Simulation summary

With PBEsol on HSE06 geometries, we obtain for N_O–N_O in beta-gallia in C2/m, #12 (charge -1, spin 1/2, on the O site with 3 Ga at a mean 1.87 Å and the O site with 3 Ga at a mean 1.87 Å, about C2h symmetry, nucleus: Ga with 1 N at 1.85 Å and 3 O at 1.85 to 1.88 Å, 1.85 Å from the atom with the most spin, mean of 4 alike) (remark: this charge is never the stable one; the isotropic part lacks core polarization) an A_iso(⁶⁹Ga) of -75.6 MHz and a b(⁶⁹Ga) (axial hf term, A∥ = a + 2b) of 2.74 MHz. With PBEsol on HSE06 geometries, we obtain for Ge on Ga's site next to a vacancy of Ga in wurtzite GaN in P63mc (charge 0, spin 1, about C1 symmetry, nucleus: Ga with 4 N at 1.92 to 1.97 Å, 4.76 Å from the atom with the most spin) (remark: the isotropic part lacks core polarization) an A_iso(⁶⁹Ga) of -40.9 MHz and a b(⁶⁹Ga) (axial hf term, A∥ = a + 2b) of 0.55 MHz. Calculations on O_i in indium gallium zinc oxide (InGaZnO4) in P2/m, #10 (Ga and Zn ordered in rows, charge +1, spin 1/2, about Cs symmetry, nucleus: Ga with 5 O at 1.87 to 2.04 Å, 2.04 Å from the atom with the most spin) with DD-PBE0 on HSE06 geometries (remark: the state is in doubt; the isotropic part lacks core polarization) yield an A_iso(⁶⁹Ga) of -12.1 MHz and a b(⁶⁹Ga) (axial hf term, A∥ = a + 2b) of -0.23 MHz.